Crystal & Space group & Theory & V/N [Å3/atom] \\
\hline
Sc12Cu5Sn & Immm & r²SCAN & 20.6 \\